* CrMn2AuN (P2), Ag substituting for Au, 1 in 6: HISS total spin moment m_s of the cell 0.327 Bohr magnetons, maximum local spin moment 3.753 Bohr magnetons
* tetragonal LaVO4, Ta on the La site, substitution level 1/6: TM total spin moment m_s of the cell 2 Bohr magnetons, maximum local spin moment 0.804 Bohr magnetons
* Sr2Fe3O3Se2 (Pbam), Sb on the Se site, substitution level 1/8: HSE06 total spin moment m_s of the cell 47 Bohr magnetons, maximum local spin moment 3.509 Bohr magnetons
* CsAgTeS3 (P21/c), P substituting for S (site 3 of 3), 1 in 12: PBEsol+D3(BJ) total spin moment m_s of the cell 1 Bohr magnetons, maximum local spin moment 0.443 Bohr magnetons